r2SCAN+rVV10 run on monoclinic V₂SeS₃ (C2/m, No. 12) finished: elastic tensor component C44 = 34.8 GPa, elastic tensor component C55 = 26.9 GPa, elastic tensor component C66 = 24.9 GPa, elastic tensor component C15 = -9.5 GPa, elastic tensor component C25 = -12.5 GPa, elastic tensor component C35 = -20.9 GPa
r2SCAN shifted to the HSE06 gap run on orthorhombic Sc₃O₂F₅ (Pnma, No. 62) finished: long-wavelength index of refraction = 1.76, ε∞ = 3.11, n(589 nm) = 1.79, birefringence in the long-wavelength limit = 0.050, refractive-index anisotropy at 589 nm = 0.055, Abbe number (νd) = 53
HSE06 run on rhombohedral TlCdSF (R3̄m, No. 166) finished: computed minimum direct band gap = 2.36 eV, computed band gap including spin-orbit coupling = 2.36 eV, computed lowest direct bandgap including spin-orbit interaction = 2.36 eV
r²SCAN run on TiP-type HfAs finished: imaginary dielectric function ε2 (interband only) at 0.5 eV = 48, imaginary dielectric function ε2 (interband only) at 0.75 eV = 40, imaginary dielectric function ε2 (interband only) at 1 eV = 34, imaginary dielectric function ε2 (interband only) at 1.25 eV = 32, imaginary dielectric function ε2 (interband only) at 1.5 eV = 30, imaginary dielectric function ε2 (interband only) at 2 eV = 17